Compound  System  Theory  Remark  a-axis length [Å]  b-axis lattice parameter [Å]  Unit-cell parameter c [Å]
polar orthorhombic (Pca21) ZrO2 with Ca on 3.12% of the cation sites and compensating vacancies on 1.56% of the O sites  (111) film at +1% biaxial strain, one quasi-random Zr31CaO63 cell  DFT-LDA  not checked against measurements  5.235  5.042  5.064